Computed values

crystal	space group	case	method	remark	result
hydrogen-passivated Si₀.₅Ge₀.₅(100)-2×1 surface (one H on each dimer atom)	-	F atom (in F3S; bonded to S; F-S 1.75 Å; one of 2 alike) of reacted SF4 (split into F3S (on Ge) and F (on Si)), at a coverage of 0.82/nm²	r2SCAN ΔSCF on r2SCAN+rVV10 geometries	not checked against measurements; one random arrangement of the alloy; other products may be lower	core-level F 1s binding-energy shift (relative to F bonded to S in gaseous SF4, a mean over 4 such atoms) -5.15 eV; initial-state part of the F 1s shift (relative to F bonded to S in gaseous SF4, a mean over 4 such atoms) -2.60 eV; final-state (screening) part of the F 1s shift (relative to F bonded to S in gaseous SF4, a mean over 4 such atoms) -2.55 eV
dangling bond on an As atom bonded to two Ga and one Al, close to the interface of As-terminated GaAs(001) with Al₂O₃	-	1.0 Å into the GaAs from interface 2, the lower As-terminated (001) face of GaAs against Al2O3, total charge 0, reaction: As-H + H2O → As-OH + H2	RPBE	one path at one site in one model; more than one step, with one saddle converged; not checked against measurements	forward barrier 2.27 eV; reverse barrier 2.58 eV
HZO	Pc	lanthanum–tantalum complex (La_Zr–Ta_Hf), polar orthorhombic phase, Hf and Zr in alternate (001) planes, charge +1, spin 1/2, about C1 symmetry, nucleus: Hf with 7 O at 2.01 to 2.33 Å, 2.08 Å from the atom with the most spin	PBEsol on HSE06 geometries	a lower, rearranged state exists	net spin on the atom (in its Voronoi cell) -0.007 electrons
a-La₂O₃/a-HfO₂ interface with a nearby oxygen vacancy	-	d = 1.2 Å from interface 2 into a-HfO₂, first shell 3 Hf / 1 La, EF = EV (a-La₂O₃), μ ref. O₂ molecule	HSE	one site in one model; a lower structure may be missing; not checked against measurements	formation energy (charge +2) -1.71 eV
uncoated beta-Ga₂O₃(010)	-	ordered monolayer of the alcohol C8H18O (R-OH → RO* + H*, R = octyl, H* on a surface anion), areal density 4.37 nm⁻², 3-molecule supercell	rev-vdW-DF2	-	number of gauche bonds in the tails 0 per cell; mean number of bonds to the surface 1.33 per molecule; mean bond length from the molecule's O to the surface's Ga 1.93 Å
bare cubic TaN(100), distorted	-	Cl atom (in Cl2Ga; bonded to Ga, and to Ta of the surface; one of 2 alike) of reacted GaCl3 (split into Cl2Ga (on Ta) and Cl (on Ta)), coverage 0.65 per nm²	r2SCAN+rVV10	the thin slab distorts; the surface is metastable, as it has a lower form; other products may be lower	bond length Cl-Ga 2.58 Å; bond length Cl-Ta (to the surface) 2.52 Å; height above the adsorbate-free surface's top heavy atom 1.9 Å
silicon	-	boron–nickel complex (B_Si–Niᵢ), charge 0, spin 1/2, about Cs symmetry, nucleus: Si with 1 B at 2.17 Å, 3 Si at 2.38 to 2.42 Å and 1 Ni at 2.54 Å, 2.54 Å from the atom with the most spin	HSE	the isotropic part lacks core polarization	isotropic ²⁹Si hyperfine coupling a -23.9 MHz; axial ²⁹Si hyperfine coupling b (A∥ = a + 2b) -2.90 MHz
amorphous In-Ga oxide (In:Ga = 1:5)	-	O atom (bonded to 1 In and 2 Ga; to 1 In and 3 Ga without the defect; 2.75 Å from the defect) at an O vacancy holding one H (charge -1; as H on metal; the missing O was bonded to 1 In and 2 Ga; nearest metals Ga at 1.7 Å, In at 1.9 Å, Ga at 2.1 Å, Ga at 3.1 Å and Ga at 3.6 Å)	r²SCAN	not checked against measurements; a learned potential made the glass; metals trap two of the electrons, and in HSE06 such forms are almost never as stable as charge +1; without the cell's charged background, about 0.2 eV higher per unit of positive charge; with the core hole its sign may differ	initial-state O 1s binding-energy shift (relative to its element's mean in the defect-free film) 0.04 eV; initial-state O 1s binding-energy shift (relative to the same atom without the defect) -0.77 eV
cubic yttria	-	vacancy–hydrogen complex (V_O–Hᵢ), charge -1, C1 symmetry, local vibrational mode: the highest of 3	r²SCAN	-	isotope shift of the harmonic wavenumber (D in place of the defect's H) -320.6 cm-1; harmonic H/D wavenumber ratio (D in place of the defect's H) 1.393
amorphous Ga-Zn oxide (Ga:Zn = 1:1)	-	Zn atom (bonded to 4 O; 3.30 Å from the defect) at an O vacancy with one H 3.9 Å away (charge -1; as H on metal; the missing O was bonded to 3 Ga; the metals nearest to the vacant site are Ga at 1.3 Å, Ga at 1.5 Å, Zn at 1.8 Å, Zn at 3.2 Å and Zn at 3.3 Å)	LAK on r2SCAN geometries	such values missed their lab check; a learned potential made the glass; metals trap two of the electrons	quadrupole coupling C_Q of ⁶⁷Zn 16.4 MHz
clean Al(100) surface	-	one impact of a neutral 50 eV Ar atom, normally incident on a substrate at 0 K, aimed 0.1 Å off the outermost aluminum atom, along a line 0.10 Å from top-layer aluminum and 1.90 Å from aluminum 2.1 Å beneath the top, when the projectile experiences its largest force	PBEsol on r2SCAN geometries	not checked against measurements; one trajectory, not a mean	potential energy (relative to the slab at rest and the projectile far away) 20.59 eV
a shorted capacitor of polar (Pca21) Hf0.5Zr0.5O2 (001) between Ta(110) electrodes	-	8 cation planes thick, ordered alloy, bcc Ta strained to fit the film, abrupt single-domain model, polarization counted from cubic fluorite, polarized from bottom to top, with one O moved from the film's outermost layer into the electrode at the top interface, one per 79 Å², neutral cell	LDA on r2SCAN+rVV10 geometries	the same calculation in r2SCAN+rVV10 missed its lab check	energy to move that O into the electrode 0.70 eV
monoclinic hafnia	-	sulfur–tantalum complex (S_O–Ta_Hf), charge 0, spin 1/2, on the O site with 3 Hf at a mean 2.08 Å, about C1 symmetry, nucleus: Hf with 6 O at 2.04 to 2.34 Å and 1 S at 2.38 Å, 4.43 Å from the atom with the most spin	PBEsol on HSE06 geometries	-	net spin on the atom (in its Voronoi cell) 0.009 electrons
pristine (100) face of ZrN	-	ordered monolayer of the thiol C8H18S (R-SH → RS* + ½ H2, R = octyl), areal density 4.77 nm⁻², 1-molecule supercell	optB88-vdW on rev-vdW-DF2 geometries	not checked against measurements; noisy by about 0.05 eV	work function of the uncoated surface 2.71 eV
As₂Se₃ glass	-	reaction Se-Se + HCl → Se-Cl + H-Se of one molecule with one Se-Se bond, bond length 2.33 Å at one typical site, Se under attack bonded to 1 Se and 1 As, leaving Se to 1 Se and 1 As, inclined 108° to the bond	transition-state theory on r2SCAN+rVV10	not checked against measurements; a learned potential made the glass; the highest of 2 saddles; a higher saddle may lie on the way; no tunnelling or back reaction	log10 of the prefactor in s⁻¹ (including the zero-point term, 900 °C) 12.6
atomic oxygen on η2-CuAl(001) with Al/Cu termination, b < c < a axis convention	-	in-plane cell area 1.23 nm²	r2SCAN+rVV10//rev-vdW-DF2	not checked against measurements; lies above a mixture of thinner and denser layers in rev-vdW-DF2	mean formation energy per adsorbate (2.4 per nm², against O2(g)) -3.85 eV
dangling bond of N3≡Ga• type near the SiO₂ interface with both polar faces of Al₀.₂₅Ga₀.₇₅N	-	0.6 Å into the Al0.25Ga0.75N from interface 1, the metal face, (0001), of Al0.25Ga0.75N against SiO2, total charge 0, reaction: Ga-H → bare Ga + H on a nearby anion	r²SCAN	one path at one site in one model; the end is hardly a minimum; the products have a lower arrangement; not checked against measurements	reverse barrier 0.01 eV; reaction energy (final less initial state) 1.96 eV
a single Au adatom at a B step (with a triangular microfacet) of Pt(111)	-	-	r2SCAN+rVV10	this method missed its lab check on barriers; the slab's magnetism may be an artefact	hopping barrier on the upper terrace 0.158 eV; hopping barrier along the step's foot 0.451 eV; barrier for descending the step by a hop, from its upper edge 0.353 eV; Ehrlich-Schwoebel barrier by a hop (descent saddle less terrace saddle) 0.034 eV
P on Si's site with added H near the interface of SiO2 on Si(001) (model 3)	-	7.7 Å into the Si from interface 1	HSE	one site in one model; this method missed its lab check	isotropic P-31 hyperfine coupling of the atom with the most spin (charge state +1) 465.1 MHz
Bi_1 on Rh(111)	-	-	transition-state theory on r2SCAN+rVV10 with PBEsol's prefactor	this method missed its lab check on barriers; the slab's magnetism may be an artefact	rate per path of hopping in the easiest direction (25 °C) 1.3e+09 s⁻¹; rate per path of hopping in the easiest direction (100 °C) 5.2e+09 s⁻¹; rate per path of hopping in the easiest direction (250 °C) 2.5e+10 s⁻¹; rate per path of hopping in the easiest direction (400 °C) 6.1e+10 s⁻¹
substitutional N on the O site near the interface of Al₂O₃ on Al₀.₂₅Ga₀.₇₅N(0001)	-	4.7 Å into amorphous Al₂O₃ from interface 1 (Ga face, (0001), of Al₀.₂₅Ga₀.₇₅N), site bonded to 3 Al	HSE	one site in one model; includes a wider rearrangement of the stack; this method missed its lab check	transition level above valence band of Al0.25Ga0.75N (+2/0) 1.08 eV; transition level below conduction band of Al0.25Ga0.75N (+2/0) 2.63 eV; transition level above valence band of amorphous Al2O3 (+2/0) 1.68 eV; transition level below conduction band of amorphous Al2O3 (+2/0) 3.75 eV
YAG (yttrium aluminum garnet)	-	iron substituting for yttrium	r2SCAN with HSE06 band edges	a further charge may be stable; this method missed its lab check	highest stable charge 1 e
H₂F₃⁻-mediated Si–N bond scission in the SiCN model cluster Si(CH₃)(NH₂)₂-NHSiH₃ in water	-	1 M etchant, 3 more waters treated explicitly, associative channel	ωB97M-V/C-PCM//B3LYP-D4	this method missed its lab check; in ωB97M-V/SMD it lies below a neighboring minimum, so is no barrier from that side	Gibbs energy of the fourth transition state relative to the separated reactants (H transfer, 25 °C) -7.6 kJ/mol
γ-InSe (R3m) doped with Br on 6.25% of the Se sites (1.1×10²¹ cm⁻³)	-	bulk layered crystal, periodic array of neutral dopants, site bound to 3 In within the top half of its layer (z axis), at the pristine r2SCAN+rVV10 lattice, dopant on a 3m site, spin-orbit coupling not included	HSE06 on r2SCAN+rVV10 geometries	not checked against measurements; another form is close in energy, and other methods may prefer it; its carriers are neither clearly free nor bound; the conduction band edge is ill-defined	shift on doping of the lowest level into which the conduction band edge splits (minority spin) -0.091 eV; spectral weight of the lowest level into which the conduction band edge splits (minority spin) 81 %; shift on doping of the second-lowest level into which the conduction band edge splits (minority spin) 0.218 eV; spectral weight of the second-lowest level into which the conduction band edge splits (minority spin) 17 %